DFT results

- polar orthorhombic (Pca21) ZrO₂ with Sc on 6.25% of the cation sites and compensating vacancies on 1.56% of the O sites, coherent with the (111) plane of the polar phase at +1% biaxial strain, in its own most stable orientation, one SQS supercell (Zr₃₀Sc₂O₆₃): r2SCAN+rVV10 (remark: not checked against measurements) total energy difference with respect to the Pca2_1 ferroelectric film 0.0 meV per formula unit
- hydroxylated monoclinic HfO₂(1̄11) surface (2.3 terminal OH/nm², 2.3 bridging OH/nm²), F atom (bonded to N; one of 3 alike) of intact adsorbed NF3, at a coverage of 0.76/nm²: HSE06 ΔSCF on r2SCAN+rVV10 geometries (remark: its lab check passed, but had no case like this; at best metastable, as a reacted form is lower; less sure, as electrons probably drifted into a level that the hole pulls down) EB(F 1s) (adsorbate-free surface E_vac = 0, calibrated to one experimental line) 693.79 eV
- polar orthorhombic (Pca21) Hf0.5Zr0.5O2 with Ce on 12.5% of the cation sites, (111) film at -2% biaxial strain, one quasi-random Hf14Zr14Ce4O64 cell, single domain, axis 1 the long one and 3 along the polarization as counted from fluorite: PBEsol (remark: not checked against measurements) effective piezoelectric coefficient d33,f of a clamped film along the film normal -3.99 pm/V
- sapphire (Al₂O₃), interstitial C atom (Cᵢ), each chemical potential set to the energy per atom of the pure element: rev-vdW-DF2 with HSE06 band edges (remark: a lower state may be missing; not checked against measurements) ΔHf (EF = E_VBM + Eg/2) 8.08 eV, lowest-formation-energy charge state at midgap 2 e
- wurtzite ZnO (P63mc), B on Zn's site, charge +1, no free-carrier scattering, 1e20 defects/cm³: PBEsol (partly with r2SCAN force constants) + T-matrix and Boltzmann transport (remark: the same calculation in r2SCAN missed its lab check on dopants that give free carriers; the defect's scattering is probably a little low) average phonon-defect relaxation rate 1/τ at 1.5 THz, force-constant change only 2.2 ns⁻¹, average phonon-defect relaxation rate 1/τ at 2 THz, force-constant change only 5.9 ns⁻¹, average phonon-defect relaxation rate 1/τ at 3 THz, force-constant change only 39 ns⁻¹, average phonon-defect relaxation rate 1/τ at 4 THz, force-constant change only 59 ns⁻¹
- Cl-loss channel forming TiCl(NH₃)⁻ in DEA to gaseous TiCl₂(NH₃): ωB97M-V//ωB97X-D3(BJ) (remark: not checked against measurements; spin-contaminated) thermodynamic threshold (T = 0 K) 4.57 eV
- an O vacancy holding two H in amorphous In-Ga-Zn oxide (In:Ga:Zn = 4:2:3), mean over sites: HISS (remark: a learned potential made the glass; not checked against measurements; in r2SCAN it would probably ionise first at some sites) lowest single-jump barrier, M–H → M′–H, charge 0 0.74 eV
- hydroxylated m-ZrO₂(1̄11) slab carrying 4.5 bridging OH per nm², dichlorobis(cyclopentadienyl)hafnium adsorbed, 1.33 nm² supercell: optB88-vdW//r2SCAN+rVV10 (remark: not checked against measurements; includes a rearrangement of the surface) molecular adsorption energy (negative if bound) -1.61 eV
- reduced-density amorphous InGaZnO₄ (ρ = 4.75 g cm⁻³), In atom (neighbours O at 2.09, 2.09, 2.13 and 2.13 Å; nearest metal Zn at 3.16 Å; 1.95 Å from the defect) at an O vacancy (charge +1; the missing O was bonded to 2 In and 1 Ga; nearest metals Ga at 1.7 Å, In at 2.0 Å, In at 2.3 Å, Ga at 3.3 Å and Zn at 3.8 Å): HSE06 on r2SCAN geometries (remark: a learned potential made the glass; this form is never the stable one in HSE06) s-channel spin population in the atom's projector augmented-wave sphere 0.043 electrons, p-projected spin density integrated over the atomic PAW sphere 0.031 electrons, d component of the site-projected spin magnetisation (PAW sphere) 0.011 electrons
- reaction [Co(NH₃)₂(H₂O)₄]³⁺ + NH₃ ⇌ [Co(NH₃)₃(H₂O)₃]³⁺ + H₂O in aqueous solution: PBE0-D3(BJ)/SMD//B3LYP-D4 with 12 explicit outer waters (remark: the same calculation in ωB97M-V/SMD missed its lab check; the method's mean absolute error on like measurements is 2.2 log units; a species may have a lower form) base-10 logarithm of the binding constant K at 25 °C 7.5
- La-doped m-Hf₀.₅Zr₀.₅O₂ (P21/c), 18.8 cat% La, with 4.69% compensating O vacancies, cell and ions relaxed to zero stress, single Hf₁₃Zr₁₃La₆O₆₁ SQS cell: LDA (remark: not checked against measurements) smallest of the three pseudocubic lattice parameters 5.184 angstrom, intermediate edge length of the pseudocubic cell 5.211 angstrom, maximum pseudocubic lattice parameter 5.316 angstrom
- α-cristobalite SiO2(101) with 4.9 single silanols per nm², C atom (in C11H13Hf; bonded to H, 2 C and Hf; one of 10 alike) of the adsorbed product of the step O-H* + HfCp2Me2 → O-Hf(C5H5)2Me* + CH4, coverage 0.61 per nm²: r2SCAN ΔSCF on r2SCAN+rVV10 geometries (remark: its lab check passed, but had no case like this; the product may have lower forms) EB(C 1s) (adsorbate-free surface E_vac = 0, calibrated to one experimental line) 290.17 eV
- amorphous In-Zn mixed oxide with a molar In-to-Zn ratio of 1:1, In atom (bonded to 6 O at 2.14 to 2.36 Å), non-defective cell, melt-quench realization 1: r2SCAN with semicore states (remark: such values missed their lab check, which had only other elements; a learned potential made the glass) QCC C_Q for In-115 -215 MHz
- interstitial Cu in phosphosilicate glass, one P to every eight Si, electron chemical potential at midgap: r2SCAN (remark: not checked against measurements; the glass is a bond-switching model) lowest-energy charge state 1 e
- isolated Xe⁰–Tl⁰ atom pair, lowest-energy state found, μ > 0 for Tl(δ+) polarity: scalar-relativistic r2SCAN net electric dipole at a pair distance of 2.6 Å -2.51 D, net electric dipole at a pair distance of 2.8 Å -1.99 D, net electric dipole at a pair distance of 3 Å -1.55 D, net electric dipole at a pair distance of 3.25 Å -1.10 D, net electric dipole at a pair distance of 3.5 Å -0.77 D
- the reaction WCl* → W* + Cl* on W(110): RPBE//rev-vdW-DF2 energy barrier for the surface reaction from the adsorbed initial state 0.77 eV
- reaction 2 Ru(C6H6)(chd)(g) + 3 SiH3N(CH3)2(g) → Ru2Si3(s) + 2 C6H6(g) + 3 CH3NCH2(g) + 6 C2H2(g) + 8 H2(g), chd: 1,3-cyclohexadiene: RPBE//rev-vdW-DF2 (remark: this method missed its lab check, putting depositions too far uphill) ΔE_elec of reaction 11.13 eV, reaction Gibbs energy at 200 °C with all gaseous species at partial pressures of 1 bar -0.03 eV, reaction Gibbs energy at 300 °C with all gaseous species at partial pressures of 1 bar -2.01 eV, reaction Gibbs energy at 400 °C with all gaseous species at partial pressures of 1 bar -4.01 eV
- otherwise clean Si(001)-2×1, band of the Ge-Si stretch of SiH bonded to Ge and two Si (mixed with the motion of the slab's own bonds; one mode per cell) at the reacting site after the step SiH2* → SiH* + H* (bridging neighbouring atoms of two dimers in one row (Si and Ge)), 2.4 nm² cell: rev-vdW-DF2 (remark: not checked against measurements; the product may have lower forms; less sure, as it couples to atoms that were held) out-of-plane IR intensity per cell 0.3 km/mol
- ruthenium cluster (n = 6) on a monolayer MoSe₂ support, minimum-energy configuration found, non-reacted with the surface: PBEsol (remark: the same calculation in r2SCAN+rVV10 missed its lab check; its magnetic state differs between methods) cluster binding energy per atom vs. separated adatoms on the surface (positive = bound) 1.59 eV, energy to remove one atom from the cluster as an isolated adatom 2.50 eV, E_form per atom (vs. bulk metal) 2.84 eV, mean adsorption energy per atom relative to free atoms (positive = exothermic) 4.93 eV, fragmentation energy, N → 3 + 3 atoms, both fragments adsorbed 3.53 eV
- reaction RuO(Cp)* → Ru(Cp)* + O* on Ru(10-15): rev-vdW-DF2 (remark: this method puts whole depositions too far uphill) reaction energy with each species adsorbed separately -0.75 eV
- single Na atom on freestanding pristine monolayer GaS: RPBE on r2SCAN+rVV10 geometries (remark: not checked against measurements) permeation barrier across the sheet, referenced to the landing site 2.29 eV
- bare Mo(110) surface, O atom (bonded to C and Al, and to 2 Mo of the surface) of intact adsorbed AlMe2(OiPr), at a coverage of 0.89/nm²: PBEsol ΔSCF on r2SCAN+rVV10 geometries (remark: not checked against measurements; at best metastable, as a reacted form is lower) core-level O 1s binding-energy shift (relative to O bonded to C and Al in gaseous AlMe2(OiPr), after adding the adsorbate-free surface's work function) 0.05 eV
- amorphous indium gallium zinc oxide with an atomic ratio of In:Ga:Zn = 3:1:1, O atom (bonded to 3 In and 1 Zn; 2.37 Å from the defect) at interstitial H (charge -1; as a hydroxyl; nearest metals In at 2.7 Å, In at 2.8 Å, In at 2.9 Å, Ga at 2.9 Å and Zn at 3.1 Å): r2SCAN (remark: such values missed their lab check; a learned potential made the glass; it may ionize in a larger cell; metals trap two of the electrons, and in HSE06 such forms are almost never as stable as charge +1; includes a lasting rearrangement of the glass) NQCC C_Q for ¹⁷O 4.72 MHz, quadrupolar asymmetry 0.50
- AlH2(dmap) adsorbed on Al-terminated θ-CuAl2(001), dmap: 1-dimethylamino-2-propoxide: r2SCAN+rVV10//rev-vdW-DF2 (remark: the same calculation in rev-vdW-DF2 missed its lab check on binding energies) adsorption Gibbs free energy ΔG_ads(T, p) at T = 200 °C and p = 10 Pa, harmonic approximation -1.03 eV, adsorption Gibbs free energy ΔG_ads(T, p) at T = 300 °C and p = 10 Pa, harmonic approximation -0.73 eV, adsorption Gibbs free energy ΔG_ads(T, p) at T = 400 °C and p = 10 Pa, harmonic approximation -0.44 eV
- polar orthorhombic (Pca21) HfO₂ with Ba on 6.25% of the cation sites and compensating vacancies on 3.12% of the O sites, stress-free, one Hf₃₀Ba₂O₆₂ SQS, monodomain, 1 = long axis, 3 = polarization direction with fluorite as the nonpolar reference: PBEsol (remark: not checked against measurements) d33 piezoelectric coefficient -2.4 pm/V, d31 piezoelectric coefficient -2.5 pm/V, d32 piezoelectric coefficient -3.8 pm/V, d15 piezoelectric coefficient -4.4 pm/V, d24 piezoelectric coefficient 5.3 pm/V, effective thin-film piezoelectric constant d33,f, clamped in plane, along c -4.35 pm/V
- wurtzite GaN, substitutional Cr on the Ga site (Cr(Ga)), charge +1, spin 1, about C3v symmetry, nucleus: Ga with 4 N at 1.94 to 1.95 Å, 5.52 Å from the atom with the most spin, mean of 3 alike: HSE06 net unpaired spin inside the atomic Voronoi polyhedron 0.000 electrons
- the reactant complex of the gas-phase protolysis WO2Cl2 + N2H4 → WO2(NH2NH)Cl + HCl, singlet: ωB97X-D3(BJ) H–Cl separation for the bond created by the reaction 2.83 angstrom, MBO(H–Cl) for the bond formed during the reaction 0.00
- gas-phase dissociation TaEt → Ta + C2H5: PBE0-D3(BJ)//ωB97X-D3(BJ) (remark: not checked against measurements; an atom's spin-orbit lowering may be too small) 0 K bond dissociation energy 2.34 eV
- an O vacancy holding one H in amorphous In-Ga-Zn oxide (In:Ga:Zn = 1:1:4), charge +1, with H bonded to Zn at 1.74 Å, Zn at 1.77 Å, Zn at 2.15 Å, and 2.95 Å from the nearest O: r2SCAN (remark: a learned potential made the glass; this method's wavenumbers just missed their lab check) highest hydrogen mode frequency, harmonic 1206 cm-1, net Bader charge of H -0.45 e
- β-Si₃N₄(0001) slab terminated by 6.0 NH₂ and 6.0 NH per square nanometer of surface, C atom (in C4H8O; bonded to 3 H and C) of reacted butanal (turned into C4H10NO (with NH2 from the slab, on Si)), at a coverage of 0.67/nm²: HSE06 ΔSCF on r2SCAN+rVV10 geometries (remark: not checked against measurements; other products may be lower) core-level C 1s binding-energy shift (relative to C bonded to 3 H and C in gaseous butanal) -1.20 eV
- gaseous aluminium monochloride (AlCl), Cl atom (bonded to Al), isolated molecule: r2SCAN ΔSCF on r2SCAN+rVV10 geometries (remark: its lab check passed, but lacked some of these elements) Cl 2p3/2 XPS binding energy on the vacuum scale with single-line experimental calibration 205.45 eV, Cl 2p3/2 XPS chemical shift referenced to the Cl atom bonded to H in the free HCl molecule -1.94 eV, Cl 2p3/2 XPS shift due to initial-state effects, relative to H-bound Cl in HCl vapor -0.76 eV, final-state contribution to the Cl 2p3/2 core-level shift relative to Cl bonded to H in gas-phase HCl -1.18 eV
- 4H-SiC (P6₃mc), substitutional H on the C site (H(C)), 4H structure, H off-center at the quasicubic C site, 1×10²⁰ defects per cm³ in the +1 charge state, ignoring scattering by free carriers: HSE06 (partly with r2SCAN force constants) + T-matrix and Boltzmann transport (remark: the same calculation in r2SCAN missed its lab check on dopants that give free carriers; from a small supercell, whose images affect the defect strongly; rough, as an atom is too loosely held to be harmonic) mean phonon-defect scattering rate at 2 THz (mass perturbation only) 0.010 ns⁻¹, mean phonon-defect scattering rate at 3 THz (mass perturbation only) 0.052 ns⁻¹, mean phonon-defect scattering rate at 4 THz (mass perturbation only) 0.16 ns⁻¹, mean phonon-defect scattering rate at 6 THz (mass perturbation only) 0.80 ns⁻¹, mean phonon-defect scattering rate at 8 THz (mass perturbation only) 2.7 ns⁻¹, mean phonon-defect scattering rate at 12 THz (mass perturbation only) 6.2 ns⁻¹